| Crystal | Space group | Case | Functional | Remark | Result |
|---|---|---|---|---|---|
| a-Al2O3 with an OH site density of 7.2 sites/nm² | - | reaction C6H13S* + H* → HexSH at a full inhibitor layer of hexanethiol (bound by HexSH + OH* → C6H13S* + H2O; 4.5 per nm²), 1.11 nm² supercell | rev-vdW-DF2//r²SCAN+rVV10 | r2SCAN+rVV10 missed its lab check on layers' densities and losses; one patch of a glass that a learned potential made; the slab has a lower form | activation barrier 1.06 eV; reaction energy (to the adsorbed products) 0.33 eV; reaction energy (to the separated products) 1.82 eV; desorption energy of the gaseous product 1.49 eV |
| GaAs (gallium(III) arsenide) | - | silicon at an interstitial site (Si_{i}) | DFT (r2SCAN) | the guest may have taken a host atom's site | distance from the Si atom to its nearest neighbour, As (charge 0) 2.35 Å |
| H-transfer step from adsorbed CHCHCCH to the Cu(111) surface, CHCHCCH* → CHCCHC* + H* | - | - | RPBE//rev-vdW-DF2 | - | activation barrier from the adsorbed reactant 1.76 eV |
| amorphous InZnO_x (In/Zn = 1/1) | - | In atom (bonded to 5 O; 3.06 Å from the defect) at an O vacancy holding two H (charge 0; as two H on metals; the missing O was bonded to 2 In and 1 Zn; nearest metals Zn at 1.9 Å, In at 2.0 Å, In at 2.1 Å, In at 3.1 Å and In at 3.4 Å) | DFT (r2SCAN) | not checked against measurements; a learned potential made the glass; includes a lasting rearrangement of the glass; with the core hole its sign may differ | initial-state In 1s binding-energy shift (relative to its element's mean in the defect-free film) 0.18 eV; initial-state In 1s binding-energy shift (relative to the same atom without the defect) -0.11 eV |
| HfO2 (amorphous, 6.7 surface OH per nm²) | - | Zr atom (bonded to 4 N, and to O of the surface) of intact adsorbed Zr(NMe2)4, at a coverage of 0.84/nm² | HSE06 ΔSCF on r²SCAN+rVV10 geometries | its lab check passed, but had no case like this; one small patch, and a learned potential made the glass; its calibration, in a metal, may not carry over; at best metastable, as a reacted form is lower; a bond of the surface opens; less sure for a transition metal in a compound | core-level Zr 3d5/2 binding energy (from the vacuum level of the adsorbate-free surface, calibrated to one measured line) 185.23 eV |
| H-Si(110) surface with each top Si atom singly terminated | - | etch step Cl2(g) → Cl (on a further Si) + Cl (on the site's own Si and its neighbour H), with the surface's Si-H (the named bond) parted (the first reaction of Cl2 near the Si-H end group's bond of (*Si)(*SiH)2SiH), 1.25 nm² surface cell | transition-state theory on HSE06-D3(BJ)//r²SCAN+rVV10 | r2SCAN+rVV10 missed its lab check on barriers; a lower path may exist; another bond may react more easily | log10 of the rate of crossing the barrier in s⁻¹ (from the gas at 1 Torr, per free site, 25 °C) -2.0; log10 of the rate of crossing the barrier in s⁻¹ (from the gas at 1 Torr, per free site, 250 °C) 0.2; log10 of the rate of crossing the barrier in s⁻¹ (from the gas at 1 Torr, per free site, 600 °C) 1.5; log10 of the rate constant of crossing the barrier in s⁻¹ (from the adsorbed state, 25 °C) 4.8; log10 of the rate constant of crossing the barrier in s⁻¹ (from the adsorbed state, 250 °C) 8.1 |
| zinc blende Ge0.5Si0.5 | - | nickel-for-germanium substitution (Ni_{Ge}), ordered model, charge q = 0 | r²SCAN + T-matrix and Boltzmann transport | this method missed its lab check; rough, as its electronic state depends on the k-points; the real, disordered material conducts heat much less well | lattice thermal conductivity at 300 K (1e17 defects/cm³) 123 W/(m K); lattice thermal conductivity at 300 K (1e18 defects/cm³) 104 W/(m K); lattice thermal conductivity at 300 K (1e19 defects/cm³) 65.5 W/(m K); lattice thermal conductivity at 300 K (1e20 defects/cm³) 24.4 W/(m K) |
| Mo(110) (clean surface) | - | C atom (in C4H9S; bonded to 3 H and C) of reacted BuSH (split into C4H9S (on Mo) and H (on Mo)), at a coverage of 0.89/nm² | PBEsol ΔSCF on r²SCAN+rVV10 geometries | its lab check passed, but had no case like this; other products may be lower; the hole is probably overscreened in this small cell | core-level C 1s binding energy (from the Fermi level, calibrated to one measured line) 284.69 eV |
| an isolated pair of neutral V and Fe atoms | - | lowest electronic state found, relative to the separate atoms | scalar-relativistic r²SCAN | not checked against measurements; r2SCAN's free V atom has a configuration that isn't the lowest in CCSD(T) | interaction energy (0.8 Å apart) 153.3 eV; interaction energy (0.9 Å apart) 86.78 eV; interaction energy (1 Å apart) 48.57 eV; interaction energy (1.1 Å apart) 25.89 eV; interaction energy (1.2 Å apart) 12.40 eV; interaction energy (1.3 Å apart) 4.889 eV |
| a shorted capacitor of tetragonal (P4mm) PbTiO3 (001) between SrO-ended SrRuO3(001) electrodes | - | 25 cation planes thick, ending in TiO2, cubic perovskite SrRuO3 strained to fit the film, abrupt single-domain model, planes counted from the interface that the polarization points away from | r²SCAN+rVV10 | not checked against measurements | out-of-plane polar cation-anion offset in cation plane 25 0.17 Å |
| gaseous SeHEt | - | name: ethylhydridoselenium | r²SCAN-D4//ωB97X-D3(BJ) | not checked against measurements | adiabatic ionization energy 8.67 eV |
| a-C:H (36 at.% H, C96H54) | - | one HCl molecule, in one cell's bottleneck window, ringed by 27 C atoms, centered 1.48 Å from the nearest glass atom before guest insertion, minimum H–C separation 1.45 Å | transition-state theory on r²SCAN+rVV10 | not checked against measurements; the glass is a bond-switching model; for the intact gas, which may also react with the glass; uncertain by an order of magnitude or more; a real film may be far more permeable | log10 of the permeability in mol/(m s Pa) (that cell's, dilute gas, 200 °C) -53.5; log10 of the permeability in mol/(m s Pa) (that cell's, dilute gas, 400 °C) -42.3 |
| Os | P63/mmc | free-standing 1.08 nm thick (0001) film, 5 atomic layers | PBEsol on rescaled r²SCAN geometries | not checked against measurements | excess energy over the bulk crystal (0 K) 0.553 eV/atom; excess energy per nominal surface area (0 K) 3.43 J/m² |
| cubic boron arsenide | F-43m, #216 | sulfur-for-arsenic substitution (S_{As}), defects of charge +1 at 1×10²⁰ cm⁻³, 300 K, single-mode relaxation time approximation, no scattering by free electrons or holes | r²SCAN + T-matrix and Boltzmann transport | this method missed its lab check on dopants that give free carriers | phonon frequency (below which 50% of the heat is carried) 3.9 THz; phonon mean free path (below which 50% of the heat is carried) 370 nm |
| NH2/NH-terminated amorphous Si3N4 (4.3 NH2/nm², 4.3 NH/nm²) | - | reaction N-H* + AlH3(NMe3) → N-AlH2(NMe3)* + H2 (AlH3(NMe3) = trihydrido(trimethylamine)aluminium), 1.16 nm² supercell | r²SCAN+rVV10 | not checked against measurements; its edge-sharing tetrahedra may be unusually reactive; one patch of a glass that a learned potential made; the slab has a lower form | reaction energy (from the separated reactants to the adsorbed products) -1.27 eV; reaction energy (from the separated reactants to the separated products) -1.16 eV; reaction energy (from the separated reactants to the separated products, with the surface annealed) -1.28 eV; desorption energy of the gaseous product 0.11 eV |
| wurtzite Al0.67Sc0.33N doped with Ge (18.8% of cation sites), charge-compensated by cation vacancies (6.25% of cation sites) | - | fully relaxed, single Al20Sc16Ge9N48 SQS | hybrid DFT (HSE06) | the same calculation in r2SCAN+rVV10 missed its lab check | electromechanical coupling kt² 20.5 % |
| bare CoSi2(111) slab whose topmost trilayer is Si–Co–Si | - | C atom (bonded to 3 H and Al; one of 2 alike) of intact adsorbed AlMe2Cl, at a coverage of 0.91/nm² | r²SCAN on r²SCAN+rVV10 geometries | at best metastable, as a reacted form is lower | Bader charge of C (ground state) -0.72 e; Bader charge of C (with the core hole, counting its charge) -1.37 e; adsorbate's gain of Bader electrons with the core hole (which overstates the charge transfer) 0.40 |
| amorphous phase of In-Ga-Zn-O with 5:1:3 cation stoichiometry | - | O atom (bonded to 3 In and 1 Zn; 3.52 Å from the defect) at interstitial H (charge -1; as H on metal; nearest metals Zn at 1.7 Å, In at 2.0 Å, In at 3.0 Å, Zn at 3.1 Å and In at 3.5 Å) | DFT (r2SCAN) | such values missed their lab check; a learned potential made the glass; usually not the lowest form at this charge | quadrupole coupling C_Q of ¹⁷O 0.67 MHz; field-gradient asymmetry η 0.55 |
| low-cristobalite SiO2 (101) facet terminated by single silanols at 4.9/nm² | - | Hf atom (in C4H11HfO3; bonded to 3 O, and to 2 O of the surface) of the adsorbed product of the step O-Hf(OEt)3* + H2O → O-Hf(OH)(OEt)2* + EtOH (earlier: Hf(OEt)4 monomer binds at O-H and loses OEt as EtOH), at a coverage of 0.61/nm² | HSE06 ΔSCF on r²SCAN+rVV10 geometries | not checked against measurements; the product may have lower forms; less sure for a transition metal in a compound | core-level Hf 4f7/2 binding-energy shift (relative to Hf bonded to 4 O in gaseous Hf(OEt)4) 0.92 eV |
| Ir(111) (clean surface) | - | Co atom (bonded to 5 C, and to 3 Ir of the surface) of intact adsorbed CoCp2, at a coverage of 0.98/nm² | r²SCAN+rVV10 | partly dissociated, with a bond stretched by over 18% | shortest bond length Co-C 1.95 Å; longest bond length Co-C 2.09 Å; shortest bond length Co-Ir (to the surface) 2.48 Å; longest bond length Co-Ir (to the surface) 2.61 Å; height above the adsorbate-free surface's top heavy atom 2.1 Å |
| gas-phase dissociative electron attachment e⁻ + TiCpF → TiCp⁻ + F | - | - | r²SCAN-D4//ωB97X-D3(BJ) | not checked against measurements; a ground state's spin is unsure; an electronic state is unsure | thermochemical threshold energy at 0 K 6.40 eV |
| O vacancy near the amorphous SiO2/amorphous InGaZnO4 interface (model 2) | - | 3.4 Å into the amorphous InGaZnO4 from interface 2, total charge 0, reaction: the O vacancy + H2 → 2 H on its cations | r²SCAN + harmonic transition-state theory | one path at one site in one model; only H's modes are counted; no tunnelling; not checked against measurements | kinetic isotope effect on the forward rate, hydrogen over deuterium (at 125 °C) 3.7; kinetic isotope effect on the forward rate, hydrogen over deuterium (at 400 °C) 2.6; kinetic isotope effect on the reverse rate, hydrogen over deuterium (at 125 °C) 2.0; kinetic isotope effect on the reverse rate, hydrogen over deuterium (at 400 °C) 1.7 |
| gas-phase abstraction Pt(MeCp)(CH3)3 + H → Pt(cyclo[C(CH2)CHCHCHCH])(CH3)3 + H2 | - | - | transition-state theory with Eckart tunneling on PW6B95-D3(BJ)//ωB97X-D3(BJ) | not checked against measurements | log10 of the rate constant in cm³ molecule⁻¹ s⁻¹ (100 °C, high-pressure limit) -13.1; log10 of the rate constant in cm³ molecule⁻¹ s⁻¹ (200 °C, high-pressure limit) -12.6; log10 of the rate constant in cm³ molecule⁻¹ s⁻¹ (300 °C, high-pressure limit) -12.3; log10 of the rate constant in cm³ molecule⁻¹ s⁻¹ (400 °C, high-pressure limit) -12.0 |
| AlN (aluminum nitride) | - | boron–nitrogen defect pair (B_{Al}–N_{i}), energetically preferred configuration in each charge state | DD-r²SCAN | not checked against measurements | relaxation volume (charge 0) 0.2 Å³; slope of the formation energy with tensile biaxial strain in the (001) plane (charge 0) -66 meV/%; slope of the formation energy with tensile strain under uniaxial stress along [100] (charge 0, minimum over orientations) -74 meV/%; slope of the formation energy with tensile strain under uniaxial stress along [100] (charge 0, maximum over orientations) 78 meV/% |
| aqueous cleavage of the Ga-O bond of Ga(OH)2(H2O)-OGa(OH)2(H2O) (a cluster model of Ga2O3) by oxalic acid | - | 3 additional explicit water molecules, 1 M etchant, pathway in which the metal first binds the incoming group | PBE0-D3(BJ)/SMD//B3LYP-D4 | this method missed its lab check; the change with temperature is unreliable; the metal has fewer neighbors than in many solids, so may react far more easily than its film; the metal may hold too few waters; ωB97M-V's barriers on metals are below measured ones; forms with a further bridge, which can be much lower, were left out | log10 of the Eyring rate per bond in s⁻¹ (80 °C, 1 mol/L of etchant) 5.1 |
| amorphous TiO2 with 4.1 OH per nm² | - | TiCl4 adsorbed on a full inhibitor layer of acetic acid (bound by AcOH + OH* → C2H3O2* + H2O; 4.1 per nm²), less one molecule per cell,, 1.46 nm² cell | transition-state theory on HSE06-D3(BJ)//r²SCAN+rVV10 | not checked against measurements; one patch of a glass that a learned potential made; with estimated vibrations | Arrhenius activation energy of molecular desorption (250 °C) 0.97 eV; log10 of the rate constant of molecular desorption in s⁻¹ (150 °C) 6.0; log10 of the rate constant of molecular desorption in s⁻¹ (250 °C) 8.2; log10 of the rate constant of molecular desorption in s⁻¹ (350 °C) 9.7 |
| NbSi2(10-12) slab with one Al atom substituted at the Nb site 3.3 Å below its Si-terminated surface | - | - | RPBE on rescaled rev-vdW-DF2 geometries | the same calculation in rev-vdW-DF2 missed its lab check on pure metals | substitution energy (Al taken from solid Al, Nb returned to solid Nb) 2.60 eV; segregation energy (from the like site 4.1 Å deep, negative if this site is favored) -0.41 eV |
| interstitial F at the (131) twin boundary in C54 TiSi2 | - | most stable interstitial site, one solute atom per 0.73 nm², with a the shortest axis and c the longest | DFT (r2SCAN) | not checked against measurements | segregation energy from an interstitial site in bulk TiSi2 (negative if bound) -1.00 eV |
| vacant O site in amorphous In–Zn oxide (In:Zn = 1:2) | - | average over 8 sites, each O site surrounded by 2 In + 2 Zn | hybrid DFT (HSE06) | a learned potential made the glass; not checked against measurements; the RPA puts such levels lower in energy; leaves out sites that trap nothing; some of its traps are shallow in r2SCAN, and may ionise in a larger cell | transition level below conduction band (+2/0) -0.38 eV; transition level below conduction band (+2/0, with both charges kept at one site) -0.15 eV |
| amorphous phase of In-Ga-Zn-O with 3:1:1 cation stoichiometry | - | O atom (bonded to 1 Ga and 2 Zn at 1.79 to 1.94 Å) (the lower in coupling of 2 such), defect-free, melt-quenched sample 4 | HSE06 on r²SCAN geometries | such values missed their lab check; a learned potential made the glass | quadrupole coupling C_Q of ¹⁷O 4.66 MHz |
| adsorbed Ru monomer at a type-B step (triangular microfacet) on Pt(111) | - | - | transition-state theory on r²SCAN+rVV10 with PBEsol's prefactor | this method missed its lab check on barriers; the slab's magnetism may be an artefact; the prefactor is assumed, and may be tenfold off | rate per path of descending the step by exchange (25 °C) 1.7e+07 s⁻¹; rate per path of descending the step by exchange (100 °C) 1.9e+08 s⁻¹; rate per path of descending the step by exchange (250 °C) 3e+09 s⁻¹; rate per path of descending the step by exchange (400 °C) 1.4e+10 s⁻¹ |
| the gas-phase dissociative ionization e⁻ + Ta(SiH3)Cl4 → Ta(SiH3)Cl3⁺ + Cl + 2 e⁻ | - | - | PBE0-D3(BJ)//ωB97X-D3(BJ) | not checked against measurements | thermochemical threshold energy at 0 K 10.99 eV |